Computed values

Nb$_{4}$C$_{3}$N$_{2}$ (No. 12) by DFT (PBEsol) (remark: doubtful: it includes the strain energy of another functional's geometry) → energy relative to the composition-weighted average of Nb$_{4}$N$_{5}$ and Nb$_{4}$C$_{5}$ in their I4/m forms 9.097 meV/atom